DFT results

Task: estimate the r²SCAN on HSE06 geometries result for an interstitial Au atom in α-GaN (charge +2, spin 1/2, about Cs symmetry, nucleus: Ga with 4 N at 1.94 to 1.96 Å, 3.24 Å from the atom with the most spin) (remark: the isotropic part lacks core polarization; in a test radical the isotropic part was over 25% off the all-electron value).
Answer: isotropic ⁶⁹Ga hyperfine coupling a -6.85 MHz and axial ⁶⁹Ga hyperfine coupling b (A∥ = a + 2b) 0.44 MHz

Task: estimate the r2SCAN result for an interstitial H atom neighboring a Cd-site vacancy in zinc-blende CdTe (charge +1, Cs symmetry, local vibrational mode: the highest of 3 found about its light atoms, mainly a stretch of Te-H).
Answer: anharmonic fundamental wavenumber (along this mode alone) 1987 cm-1, anharmonic first-overtone wavenumber 3882 cm-1, anharmonic fundamental wavenumber (with D in place of H) 1430 cm-1, anharmonic H/D wavenumber ratio 1.390 and anharmonic change of the wavenumber (from the harmonic one) -4.3 %

Task: estimate the PBE0-D3(BJ)/SMD//B3LYP-D4 with no outer waters result for the aqueous conversion of [Zr(C6H4NO2)(OH)(H2O)5]²⁺ (dodecahedral, singlet, ligand bound by 1 carboxyl O and 1 ring N) to [Zr(C6H5NO2)(OH)2(H2O)4]²⁺ (capped octahedral, singlet, ligand bound by 1 carboxyl O, protonated at ring N) (balanced by liquid water; ligand, in any protonation state: picolinate) (remark: not checked against measurements).
Answer: standard Gibbs energy change at 25 °C 8.8 kJ/mol

Q: What does RPBE-D3//r²SCAN+rVV10 give for N2 adsorbed at the bare (100) facet of MgO (coverage 0.71 per nm², intact)?
A: The adsorption energy (negative if bound) is -0.15 eV.

Task: estimate the PBEsol on HSE06 geometries result for Y on the Al site neighboring Y on the Al site in α-Al2O3 (charge +2, spin 1, about C1 symmetry, nucleus: O with 4 Al at 1.88 to 2.02 Å, 2.46 Å from the atom with the most spin).
Answer: isotropic ¹⁷O hyperfine coupling a -4.35 MHz, axial ¹⁷O hyperfine coupling b (A∥ = a + 2b) -10.8 MHz, quadrupole coupling eQVzz/h of ¹⁷O -0.88 MHz and net spin on the atom (in its Voronoi cell) 0.135 electrons

Task: estimate the PBEsol result for beryllium-doped HfO2 in the polar Pca2_1 phase, Be on 3.12% of cation sites with compensating V_O on 1.56% of O sites (clamped to the polar phase's (111) plane at +2% biaxial strain, in its own lowest orientation, one quasi-random Hf31BeO63 cell) (remark: not checked against measurements).
Answer: energy relative to the polar Pca21 film 0.0 meV per formula unit

Q: What does HSE06 on r²SCAN geometries give for cobalt interstitial in amorphous LaAlO3 (charge +2, mean over cells) (remark: not checked against measurements; a learned potential made the glass; a lower path may be missing)?
A: The barrier to migrate 10 Å from its lowest site is 2.61 eV.

Task: estimate the HSE06 result for an O vacancy near the interface of Hf0.5Zr0.5O2/SiO2 on Si(001) (0.1 Å into the amorphous SiO2 from interface 2, the first interface of SiO2 with Hf0.5Zr0.5O2, at a site bonded to 1 Hf + 1 Si + 1 Zr) (remark: one site in one model; this method missed its lab check).
Answer: transition level above valence band of Si (+1/0) 1.02 eV, transition level below conduction band of Si (+1/0) 0.11 eV, transition level above valence band of amorphous SiO2 (+1/0) 4.50 eV, transition level below conduction band of amorphous SiO2 (+1/0) 2.97 eV, transition level above valence band of amorphous Hf0.5Zr0.5O2 (+1/0) 4.12 eV and transition level below conduction band of amorphous Hf0.5Zr0.5O2 (+1/0) 1.19 eV

Q: What does r²SCAN+rVV10 give for Ru on the Pb site in clausthalite (PbSe) (remark: the spin is unsure)?
A: The unpaired electrons (charge +3) is 3, the unpaired electrons (charge +2) is 2, the unpaired electrons (charge +1) is 1, the unpaired electrons (charge 0) is 0.0, the local moment on the Ru atom (charge +3, in its PAW sphere) is 1.46 μB and the local moment on the Ru atom (charge +2, in its PAW sphere) is 1.15 μB.

Q: What does PBEsol on HSE06 geometries give for Ir on the Ga site in ZB GaAs (charge 0, spin 1, about Cs symmetry, nucleus: Ir with 4 As at 2.38 to 2.41 Å, part of the defect and with the most spin) (remark: transition-metal guests' couplings missed their lab check; the ground state is unsure; the orbital term is left out, and may be large; the isotropic part lacks core polarization)?
A: The axial ¹⁹³Ir hyperfine coupling b (A∥ = a + 2b) is -8.78 MHz.

Task: estimate the DD-r²SCAN result for an interstitial N atom neighboring a substitutional Bi dopant in diamond cubic Si (net spin 1 μB at charge +1 and 0 μB at charge 0) (remark: such values missed their lab check).
Answer: emission width at 0 K (electron capture at charge +1) 0.15 eV

Q: What does HSE06 ΔSCF on r²SCAN geometries give for an interstitial F atom neighboring a Si-site vacancy in 4H-SiC [P6_3mc] (4H polytype, charge -3, on the Si site with 4 C at 1.88 to 1.89 Å, atom: C with 3 Si at 1.76 to 1.77 Å, 2.5 Å from the defect) (remark: such values missed their lab check)?
A: The core-level C 1s binding-energy shift (relative to the same site in the perfect crystal) is -3.22 eV and the core-level C 1s binding-energy shift (relative to the mean over C's sites in the perfect crystal) is -3.24 eV.

Task: estimate the harmonic transition-state theory on RPBE//rev-vdW-DF2 result for the elementary step C2H6* → 2CH3* on the Rh(100) surface (remark: the reactant is unbound in this method, so this means little).
Answer: log10 of the forward rate constant in s⁻¹ (200 °C) -8.5, log10 of the forward rate constant in s⁻¹ (300 °C) -5.0 and log10 of the forward rate constant in s⁻¹ (400 °C) -2.5

Q: What does r²SCAN+rVV10//rev-vdW-DF2 give for HCHO on CO-precovered Mo(110) (12.5 CO/nm²) (1.12 nm² cell) (remark: the same calculation in rev-vdW-DF2 missed its lab check on clean surfaces)?
A: The adsorption energy (negative if bound) is -1.51 eV and the change in adsorption energy from the clean surface (positive if weaker) is 1.17 eV.

Q: What does PBEsol give for the band of the N-H stretch of NH bonded to three Al (one mode per cell) at the reacting site before the step N-H* + N-Hf(NH2)3* → (N)2Hf(NH2)2* + NH3 (earlier: HfCl4 binds at N-H and loses Cl as HCl, then NH3 replaces the grafted group's Cl with NH2, releasing HCl (three times)) on AlN(10-10), with one NH2 on each top Al and one H on each top N (0.9 nm² cell) (remark: another conformer than in r2SCAN+rVV10)?
A: The harmonic wavenumber is 3356 cm-1.

Q: What does DD-r²SCAN + one-dimensional multiphonon theory with HSE06 coupling give for Mn on the Ti site in anatase TiO2 (net spin 3 μB at charge 0 and 4 μB at charge -1) (remark: the host also self-traps holes; other routes probably dominate; such values missed their lab check badly, and real capture can be far faster)?
A: The direct multiphonon capture cross-section at 300 K (hole capture at charge -1) is 1e-20 cm².